Computed values

Task: estimate the HSE06 result for a complex of fluorine substituting for oxygen and indium substituting for hafnium (FO–InHf) in monoclinic HfO₂ (charge +1, spin 1/2, on the O site with 3 Hf at a mean 2.08 Å, about C1 symmetry, nucleus: O with 2 Hf at 2.04 to 2.10 Å and 1 In at 2.09 Å, 2.81 Å from the atom with the most spin).
Answer: spin-up minus spin-down p occupation in the atom's PAW sphere 0.024 electrons

Task: estimate the HSE06 result for a complex of nitrogen substituting for oxygen and yttrium substituting for titanium (NO–YTi) in anatase TiO₂ [#141] (charge +1, spin 1/2, about Cs symmetry, nucleus: Ti with 5 O at 1.84 to 2.12 Å and 1 N at 1.98 Å, 1.98 Å from the atom with the most spin).
Answer: spin-up minus spin-down p occupation in the atom's PAW sphere -0.002 electrons and atomic d spin population ρd (PAW sphere) -0.025 electrons

Q: What does HSE06 give for a complex of carbon substituting for oxygen and silicon substituting for aluminum (CO–SiAl) in alpha-Al₂O₃ [#167] (charge +1, spin 1, about C1 symmetry, nucleus: O with 4 Al at 1.86 to 1.99 Å, 2.68 Å from the atom with the most spin)?
A: The spin-up minus spin-down p occupation in the atom's PAW sphere is 0.030 electrons.

Task: estimate the HSE06 result for Ca on Y's site next to N on O's site in cubic Y2O3 [Ia-3] (charge -1, spin 1/2, on the Y site with 6 O at a mean 2.28 Å, about C1 symmetry, nucleus: O with 3 Y at 2.23 to 2.29 Å and 1 Ca at 2.31 Å, 3.03 Å from the atom with the most spin).
Answer: spin-up minus spin-down p occupation in the atom's PAW sphere 0.013 electrons

Q: What does HSE06 give for a complex of aluminum substituting for magnesium and boron substituting for magnesium (AlMg–BMg) in MgO [#225] (charge +1, spin 1/2, about Cs symmetry, nucleus: O with 5 Mg at 1.96 to 2.05 Å, 2.76 Å from the atom with the most spin)?
A: The spin-up minus spin-down p occupation in the atom's PAW sphere is 0.020 electrons.

Task: estimate the HSE06 result for Mg on Al's site next to a vacancy of Al in wurtzite AlN [P63mc] (charge -1, spin 3/2, about Cs symmetry, nucleus: N with 3 Al at 1.86 to 1.89 Å, 3.49 Å from the atom with the most spin, mean of 2 alike).
Answer: spin-up minus spin-down p occupation in the atom's PAW sphere 0.484 electrons

Task: estimate the HSE06 result for a complex of aluminum substituting for zirconium and scandium substituting for zirconium (AlZr–ScZr) in monoclinic ZrO₂ [#14] (charge -1, spin 1/2, about C1 symmetry, nucleus: O with 1 Al at 2.05 Å, 1 Zr at 2.31 Å and 1 Sc at 2.37 Å, with the most spin) (remark: this charge is never the stable one).
Answer: spin-up minus spin-down p occupation in the atom's PAW sphere 0.709 electrons

Q: What does HSE06 give for Ga on Si's site next to interstitial Na in α-quartz SiO2 [P3221] (charge +1, spin 1/2, about C1 symmetry, nucleus: O with 2 Si at 1.60 to 1.63 Å, 2.54 Å from the atom with the most spin) (remark: HSE06, which gave the structure, may spread the hole too far)?
A: The spin-up minus spin-down p occupation in the atom's PAW sphere is 0.061 electrons.